Compound  Case  Functional  Remark  Result
Be-doped layered hexagonal ZnO (8.33% of cation sites, layers held flat)  epitaxially strained to the (0001) plane of the wurtzite phase at +2% biaxial strain, single Zn44Be4O48 SQS  r²SCAN  not checked against measurements  lattice constant a 3.252 Å; lattice constant c 4.776 Å
α-cristobalite SiO2(101) with 4.9 single silanols per nm²  surface O atom (bonded to H and Si, and to Y of the adsorbate; donating an H bond to O; 0.1 Å above the adsorbate-free surface's top heavy atom) beside intact adsorbed Y(EtCp)3, coverage 0.61 per nm²  PBEsol ΔSCF on r²SCAN+rVV10 geometries  its lab check passed, but had no case like this  core-level O 1s binding energy (from the vacuum level of the adsorbate-free surface, calibrated to one measured line) 538.52 eV; core-level O 1s binding-energy shift (relative to the substrate's own line) 0.58 eV